Simulation summary

## Ba4Sr2Ca3 [C2/m]
r2SCAN meta-GGA results
shortest Sr–Ca bond length: 4.03 Å
shortest Ba–Ca bond length: 4.08 Å

## CaTi2Rh3 [P4/mmm]
r2SCAN meta-GGA results
remark: metallic, and in good metals electrons carry most of the heat
ratio of bulk modulus to shear modulus: 2.48
longitudinal sound velocity: 5.21 km s⁻¹
vt: 2.67 km s⁻¹
average sound velocity: 2.99 km s⁻¹
T_Debye: 349 K
minimum lattice contribution to the thermal conductivity: 0.90 W/(m·K)

## ThCoSn [P-62m]
r2SCAN meta-GGA results
V/N: 21 Å3/atom

## BaPdIn3 [I4mm]
r2SCAN meta-GGA results
average partial charge on barium by Bader partitioning: 1.26 e
average partial charge on palladium by Bader partitioning: -0.95 e
average partial charge on indium by Bader partitioning: -0.10 e